crystal  symmetry  system  functional  remark  result
CaAl2Te4  I422  +3% biaxial strain in the (110) plane, other dimensions held  AM05  -  calculated band gap 1.41 eV
Pt2Cu2Ga  R-3m  -  HISS  -  density of states within about 0.2 eV of the Fermi level 0.390 states/eV per atom
C12H32N2Se9  C2  -  HSE03  -  calculated smallest direct gap 2.307 eV
Ni7Pd9  I4/mmm  -  HSE  doubtful: the run may have ended in a false, metastable or unconverged electronic or spin state  density of states within about 0.4 eV of the Fermi level 0.365 states/eV per atom; spin polarisation near the Fermi level -8.67 %; largest spin moment on one atom 1.549 μB